DFT results

r²SCAN gives the Ti-Ag-Au compound TiAg2Au (P4/nmm) an average volume per atom of 17.1 A^3/atom.

HSE gives Sr24WSi7O8 (Pm) a computed band gap Eg of 0.73 eV.

r²SCAN gives the Ni-Tl-Pb-Bi compound Ni4TlPb4Bi8 (Pm) a mass per unit volume of 9.66 g/cm3, a formation energy ΔEcp relative to the most competing phases of 34 meV atom⁻¹, a cohesive energy per atom of 2.95 eV atom⁻¹ and a total DOS at the Fermi energy of 0.36 per eV per atom.

r2SCAN+rVV10 predicts that Hg6GeS8 (P-42m) has a net magnetization of 0.00 μB per atom.

r2SCAN+U gives cryolite-type Na3CuF6 a mass per unit volume of 3.43 g/cm3 and a formation energy ΔEcp relative to the most competing phases of -63 meV atom⁻¹.

r2SCAN+rVV10 gives Sn3O4F4 (C2/c) a mass per unit volume of 5.95 g/cm3 and a cohesive energy per atom of 4.55 eV atom⁻¹.

HSE predicts that cadmium hydroxyfluoride (Cd(OH)F) (Pnma) has a computed minimum direct band gap of 3.75 eV.

r2SCAN+rVV10 gives Sb4O4F (Cm) (no spin) an E_f of -1.30 eV atom⁻¹.

r²SCAN predicts that Zn2Ge3O8 (P4332) has an ε_STH − ε_VBM of 1.82 eV and an EST(h⁺) of 0.67 eV.

HSE gives In6IrO12 (R-3) a computed band gap Eg of 1.88 eV.

the study of a defect (r2SCAN, against HSE06's band edges) predicts that a Li substitutional on Be (LiBe) in Be4BPS4 (R3m) has a defect formation energy at mid-gap under the most favorable growth conditions of -0.13 eV.

GGA-PBEsol gives TiCrCo2Si2 (titanium chromium cobalt silicide) (Pmn21) a B0 of 200 GPa.

r²SCAN predicts that PbHf15O32 (lead hafnium oxide) (P1) has a net magnetization of 0.00 μB per atom.

r²SCAN predicts that TiFeOs2Al2 (Cmmm) has a current spin polarisation (positive for majority spin) of 0.00 %, a minimum plasma frequency over all directions of 1.86 eV, a maximum plasma frequency over all directions of 3.85 eV, a ρλ product of 16.9 10⁻¹⁶ Ω m², a minimum ρλ over the transport axes of 12.2 10⁻¹⁶ Ω m² and a ρ × λ (worst-case axis) of 44.3 10⁻¹⁶ Ω m².

r2SCAN+rVV10 gives La4YON4 (I4/m) a G of 76 GPa and a Young's modulus E of 192 GPa.

r2SCAN+rVV10 predicts that interstitial H in GaAl2As3 (I-4m2) has a binding energy for single-H insertion of -1.89 eV, a volume occupied by a single inserted H atom of 12.3 Å³ and a total magnetic moment of the cell with one extra H atom relative to the pristine cell of 0.41 Bohr magnetons.

r²SCAN gives NaCaBiMoO6 (P21) an E_f of -2.23 eV atom⁻¹.

r2SCAN+U gives the (11-1) surface of La17GdCu6O36 (lanthanum gadolinium copper oxide) (C2/m) (remark: may be polar) a surface energy γ of 1.11 J/m2.

r2SCAN+rVV10 predicts that Rb3(SH)2(SeH) (P21/c) has a mass per unit volume of 2.80 g/cm3, a formation energy ΔEcp relative to the most competing phases of 16 meV atom⁻¹ and a cohesive energy per atom of 2.92 eV atom⁻¹.

RPBE gives the (112) surface of CoIr6Al (P4/mmm) a hydrogen adsorption energy calculated with the RPBE functional of -0.39 eV, an adsorption energy of OH calculated with the RPBE functional of 0.21 eV and a RPBE adsorption energy of H relative to that of OH of -0.60 eV.

r²SCAN predicts that the (110) surface of Zn19Hf20N40 (Cm) has a surface energy γ of 1.76 J/m2.

r²SCAN predicts that Sc2NbSi2 (P4/mbm) has an average volume per atom of 18.1 A^3/atom.

r²SCAN gives titanium dioxide (TiO2) (I4/mmm) a G of 62 GPa and a Young's modulus E of 167 GPa. As measured, TiO2 (phase not stated) has a Young's modulus of 285 GPa (ceramic). As measured, TiO2 (rutile, P42/mnm) has a shear modulus of 115 GPa (isotropic average).

r2SCAN+rVV10 predicts that NaSr2NiCl3 (sodium strontium nickel chloride) (P4/mmm) has an average volume per atom of 27.9 A^3/atom.

HSE predicts that lanthanum zirconate (La2Zr2O7) (Fd-3m) has a high-frequency dielectric constant of 4.18, a lowest optical phonon frequency at Γ of 47 cm-1 and a highest Γ-point phonon frequency including LO–TO splitting of 747 cm-1.

r2SCAN+U predicts that Ca3VO4 (calcium vanadium oxide) (R-3m) has a mass per unit volume of 3.86 g/cm3 and a formation energy ΔEcp relative to the most competing phases of 24 meV atom⁻¹.

r²SCAN predicts that Li2GaRhTi2O8 (010) (P212121) has an E_ads of CO (this calculation's functional) of -1.94 eV.

r²SCAN gives Sc4Ir3Hg2 (I4/mmm) a G of 49 GPa and a Young's modulus E of 129 GPa.

r²SCAN gives Al2Si2O7 (C2/m) a mass per unit volume of 3.43 g/cm3, a formation energy ΔEcp relative to the most competing phases of 81 meV atom⁻¹ and a cohesive energy per atom of 6.38 eV atom⁻¹. As measured, Al2Si2O7 (metakaolinite) has a density of 2.6 g/cm³ (298 K).

the RPA on formation and cohesion (on r2SCAN's orbitals) predicts that Ta4BC3 (Pm-3m) has an energy of formation from the elements within the RPA of -0.73 eV atom⁻¹ and a RPA cohesive energy of 8.13 eV atom⁻¹.

HSE gives Cu2InGaO4 (copper indium gallium oxide) (P-3m1) an E_f of -1.27 eV atom⁻¹.

r²SCAN gives the (110) surface of Hf-Ta-Ni compound HfTa3Ni2 (Fmm2) (non-spin-polarized) a surface energy γ of 2.65 J/m2.